First-principles data

Crystal & Space group & Case & experiment & Method & Remark & Magnetization M [μB/atom] \\
\hline
NaFeP & P4/nmm & (101) slab, film thickness 9.8 Å & - & r2SCAN+rVV10 & - & 0.74 \\
Ce$_2$In & P6$_3$/mmc & (11$\bar{2}$0) slab, film thickness 10.7 Å & - & PBEsol & - & 0.51 \\
Ir$_3$CoSi$_2$ & Pmc2$_1$ & (110) slab, film thickness 10.4 Å & - & PBEsol & - & 0.18 \\
Co$_2$Si (dicobalt silicide) & Pnma & - & - & MVS & - & 0.56 \\
K$_2$MoCl$_4$Br$_2$ & C2/m & - & - & HISS & - & 0.22 \\
L12 PtNi$_3$ & Pm$\bar{3}$m & (111) slab, film thickness 8.3 Å & - & r2SCAN & doubtful & 0.74 \\
SrMnGe & P4/nmm & (100) slab, film thickness 7.9 Å & - & r2SCAN & - & 0.96 \\
MoFe$_4$ & I4/mmm & (001) slab, film thickness 14.5 Å & - & r2SCAN & - & 2.10 \\
GdPdIn & P$\bar{6}$2m & - & - & r2SCAN & - & 2.47 \\
CoPt$_2$Ni & R$\bar{3}$m & - & - & HISS & - & 0.91 \\
Fe$_8$Co$_4$Si$_3$Ge & P$\bar{4}$3m & - & - & r2SCAN & - & 1.36 \\
V$_3$Al & Pm$\bar{3}$n & - & - & OFR2 & - & 0.34 \\
MnFe$_2$PtNi$_2$ & P4mm & (110) slab, film thickness 7.4 Å & - & PBEsol & not the ground state & 1.84 \\
inverse Heusler Mn$_2$CoSb & - & (110) slab, film thickness 4.2 Å & - & HSE03 & - & 2.47 \\
Mn$_2$Fe$_3$Pd$_3$Ni$_2$ & P4mm & (110) slab, film thickness 7.6 Å & - & HSEsol & not the ground state & 2.10 \\
Cs2VF4 & I4/mmm & (001) surface, 21.9 Å film & - & HSE06 & not the ground state & 0.43 \\
MnPt$_2$Al & P4/mmm & (110) slab, film thickness 16.1 Å & - & PBEsol & not the ground state & 1.05 \\
Ag$_2$CrGaF$_8$ & Cmmm & (010) slab, film thickness 7.6 Å & - & PBEsol & - & 0.25 \\
Cu$_2$Al$_5$ & - & thin (101)-oriented layer, roughly 8 Å in thickness, outermost Cu sites occupied by Co & - & PBEsol & - & 0.09 \\
Ca$_2$MnI$_6$ & R$\bar{3}$ & 2D sheet, number of layers: 1 & - & optB88-vdW & - & 0.56 \\
CrNbF$_6$ & P4/mmm & - & - & vdW-DF2 & - & 0.20 \\
CoCu7 & P21/m & - & - & r2SCAN & - & 0.23 \\
CrIr$_2$Rh & Ama2 & - & - & MS-B86bl & - & 0.22 \\
Co$_3$Ni$_2$Ag & P$\bar{6}$m2 & (11$\bar{2}$0) slab, film thickness 7.6 Å & - & BEEF-vdW & - & 1.06 \\
IrCo & P-6m2 & - & - & r2SCAN & - & 1.28 \\
Co (cobalt) & - & thin (0001)-oriented layer, roughly 10 Å in thickness, outermost Co sites occupied by Rh & - & PBEsol & - & 1.16 \\
Sn2NiF6 & P-3 & - & - & HSE06 & - & 0.22 \\
Sc$_2$MnCo$_2$Al & C2/m & - & - & AM05 & - & 0.44 \\
Y$_3$Co$_2$Ni & P4/mmm & (110) slab, film thickness 9.4 Å & - & WC & - & 0.13 \\
CrAl & Pnma & - & - & PBEsol+SOC & - & 0.00 \\
MnCo$_2$Ga$_3$ & P4/mmm & - & - & HSE06 & - & 0.55 \\
UPtIn & P$\bar{6}$2m & - & saturation moment per atom 0.0833 μB (Fe2P type, polycrystal, 4.2 K, spontaneous moment) & PBEsol & - & 0.72 \\